Simulation summary

| compound | space group | system | functional | remark | result |
|---|---|---|---|---|---|
| freestanding HfO₂ membrane with (100) faces and 6 cation layers, derived from the polar oIII polymorph (Pca2_1) | - | top and bottom surfaces each losing 1 O per 25 Å² cell and gaining 2 F per O lost, polar direction c | r2SCAN on r2SCAN+rVV10 geometries | not checked against measurements | surface energy (mean of both faces, relative to the crystal and free HF and H2O at 0 K) -0.01 J m-2; relative energy (references: monoclinic P21/c bulk, free HF and free H₂O, 0 K) 59.7 meV per cation; ΔE_bulk of the parent phase relative to the m-phase (P21/c) 61.7 meV per cation; oxygen-to-fluorine substitution energy of the bare film per O replaced by 2 F (reactant HF, byproduct H₂O, negative if favorable) -2.695 eV; absolute value of the vacuum-level discontinuity across the film 0.00 eV |
| wurtzite AlN with Sr on 25% of the cation sites and Ti on 25% of the cation sites | - | stress-free, one quasi-random Al24Sr12Ti12N48 cell, single domain | DFT-PBEsol | not checked against measurements | 33 component of the piezoelectric stress tensor e 1.70 C/m²; 31 component of the piezoelectric stress tensor e -0.31 C/m²; 15 component of the piezoelectric stress tensor e -0.30 C/m²; effective thin-film piezoelectric coefficient e31,f -1.22 C/m² |
| AlCl3 adsorbed on a free monolayer of MoSe2 | - | coverage 0.66 per nm², intact | RPBE-D3//r2SCAN+rVV10 | not checked against measurements; counts from the monomer, though the vapour can be largely dimers | electronic adsorption energy ΔE_ads, exothermic negative -0.85 eV |
| amorphous Al2O3 with 7.2 OH per nm² | - | MoCl5 adsorbed on a full inhibitor layer of acetic acid (bound by AcOH + OH* → C2H3O2* + H2O; 5.4 per nm²), less one molecule per cell,, 1.11 nm² cell, gas at 10 Pa | transition-state theory on rev-vdW-DF2//r2SCAN+rVV10 | not checked against measurements; one patch of a glass that a learned potential made; the reference layer relaxed to a lower form; the slab has a lower form; with estimated vibrations | common logarithm of the fraction of sites occupied by the intact molecule at equilibrium at 400 °C, disregarding reactions -8.4 |
| calcium- and tin-codoped wurtzite AlN, with 16.7% and 16.7% of cation sites occupied, respectively | - | fully relaxed Al₃₂Ca₈Sn₈N₄₈ supercell, one special quasi-random structure | r2SCAN+rVV10 | - | longitudinal acoustic velocity along c (open circuit) 8.44 km/s |
| methylated amorphous SiO2 (a model of SiOCH), with 2.8 Si-CH3 and 1.4 OH per nm² | - | reaction O-H* + MoOCl4 → O-MoOCl3* + HCl, 1.45 nm² cell, gas at 10 Pa | transition-state theory on r2SCAN+rVV10 | this method missed its lab check on sticking probabilities; one patch of a glass that a learned potential made; the slab may have a lower form | Arrhenius activation energy Ea with the adsorbed state as initial state, T = 250 °C 0.55 eV; log10(A / s⁻¹) for the reaction from the adsorbed state at 250 °C 12.6; log10 of the forward rate constant from the adsorbed state (s⁻¹) at 250 °C 7.3; base-10 logarithm of the reverse rate coefficient in s⁻¹ at 250 °C 9.0; log10 of the reaction probability at 250 °C -3.5 |
| isolated neutral Nb–La diatomic system | - | lowest state identified, spin-unrestricted SCF | scalar-relativistic r2SCAN | - | ⟨S²⟩(R = 0.35 Å) 2.00; ⟨S²⟩(R = 0.4 Å) 2.00; ⟨S²⟩(R = 0.45 Å) 2.00; ⟨S²⟩(R = 0.5 Å) 2.01; ⟨S²⟩(R = 0.6 Å) 2.19; ⟨S²⟩(R = 0.7 Å) 6.06 |
| Zr dopant on the Hf site at the 180° (100) domain wall in orthorhombic Pca2_1 HfO₂ | - | with the tetragonal pattern reversed and the polar layers in register, charge 0, defect at (0, 0, 0) of the non-polar parent's cell, one defect per 51 Å² of wall, wall moving with oxygen crossing the cation plane | LDA on r2SCAN+rVV10 geometries | not checked against measurements | Ea for the wall step through the defect, easier direction 0.111 eV; domain-wall step barrier through the defect, harder direction 0.128 eV; overall energy barrier for the domain wall to pass the defect, easier direction 0.153 eV; overall energy barrier for the domain wall to pass the defect, harder direction 0.157 eV; pristine-wall migration barrier for the same area of wall 0.124 eV |
| gas-phase RhCl₃ + H₂ → RhH₂Cl₃ oxidative addition transition state | - | spin multiplicity 1, reaction step 2/2 | ωB97X-D3(BJ) | - | length of the hydrogen–hydrogen bond that breaks during the reaction 0.89 Å; breaking H–H bond order from Mayer analysis 0.51; Rh–H bond length (shorter bond formed by the reaction) 1.63 Å; Mayer bond order of the shorter Rh-H bond formed in the reaction 0.48; r(Rh–H) for the longer of the bonds formed in the reaction 1.65 Å; Mayer bond order (MBO) of the longer Rh–H bond made in the reaction 0.38 |
| 4H-SiC | P63mc | Al on Si's site next to a vacancy of Si, in the lowest form on its migration path | DFT-PBEsol | a rival form or path lies close; the pair may not be bound; not checked against measurements | relaxation volume in charge state -1 with the Fermi level at the valence band maximum -6.0 Å³; relaxation volume (charge state -1, electron reservoir at the CBM) -6.2 Å³ |
| Al2O3 on Al0.25Ga0.75N(0001) | - | N atom (bonded to 1 Al at 1.91 Å and 3 Ga at 1.94 to 1.97 Å; 3.2 Å from the defect's centre; 6.1 Å into the Al0.25Ga0.75N from the interface at the N face (000-1) of Al0.25Ga0.75N) at an N vacancy (charge +1; 6.1 Å into the Al0.25Ga0.75N from the interface at the N face (000-1) of Al0.25Ga0.75N) in a stack | PBEsol ΔSCF on HSE06 geometries | atoms' shifts narrowly missed their lab check; one small model of the interface; the glass has partly ordered | defect-induced shift in the N 1s binding energy of the same atom 0.38 eV; N 1s ΔBE, initial-state part (with defect minus without, same atom) 0.50 eV; N 1s ΔBE, final-state part (with defect minus without, same atom) -0.12 eV |
| pristine surface of amorphous InGaZnO₄ | - | C atom (bonded to 3 H and Al; one of 2 alike) of intact adsorbed AlMe2Cl, coverage 0.86 × 10¹⁴ cm⁻² | HSE06 ΔSCF on r2SCAN+rVV10 geometries | not checked against measurements; one small patch, and a learned potential made the glass; at best metastable, as a reacted form is lower | C 1s XPS chemical shift vs. gas-phase Al(CH3)2Cl (its C bonded to 3 H and Al) -0.86 eV |